First-principles data

| Crystal | Symmetry | Functional | r2SCAN superconducting critical temperature from the anisotropic Eliashberg equations [K] | experimental value |
|---|---|---|---|---|
| ZrPt6Ga | P4/mmm | anisotropic Eliashberg theory in r2SCAN | 0.0 | - |
| orthorhombic Sc₃AgS | Pnma, orthorhombic | anisotropic Eliashberg theory in r2SCAN | 0.0 | - |
| cubic BaHg | Pm3̄m, cubic | anisotropic Eliashberg theory in r2SCAN | 0.4 | superconducting temperature = 2.32 K (CsCl type) |
| monoclinic BiSc₃Se₂ | C2/c, monoclinic | anisotropic Eliashberg theory in r2SCAN | 1.8 | - |
| HoCu2In | Fm-3m | anisotropic Eliashberg theory in r2SCAN | 0.0 | - |
| ScGa2S4 | R-3m | anisotropic Eliashberg theory in r2SCAN | 4.4 | - |
| Ca3Al2Si2 | Immm | anisotropic Eliashberg theory in r2SCAN | 0.0 | - |
| tetragonal Ti₄WC₅ | I4/m, tetragonal | anisotropic Eliashberg theory in r2SCAN | 3.1 | - |
| monoclinic Hf₅TaC₄ | C2/m, monoclinic | anisotropic Eliashberg theory in r2SCAN | 2.5 | - |
| orthorhombic Ho₂Pt | Pnma, orthorhombic | anisotropic Eliashberg theory in r2SCAN | 0.6 | - |
| monoclinic Sc₆Sb₅S | C2/m, monoclinic | anisotropic Eliashberg theory in r2SCAN | 0.0 | - |
| orthorhombic Ca₇Pd₂Au₂ | Imm2, orthorhombic | anisotropic Eliashberg theory in r2SCAN | 0.0 | - |
| antiperovskite La₃InO | - | anisotropic Eliashberg theory in r2SCAN | 0.0 | superconducting temperature = 10 K (perovskite) |
| tetragonal Ba₂In₇Ge | P4mm, tetragonal | anisotropic Eliashberg theory in r2SCAN | 1.0 | - |
| Ba6PdAu2 | Pnnm | anisotropic Eliashberg theory in r2SCAN | 0.0 | - |
| hexagonal ordered Hf₀.₂₅Zr₀.₇₅ | P6₃/mmc, hexagonal | anisotropic Eliashberg theory in r2SCAN | 0.7 | - |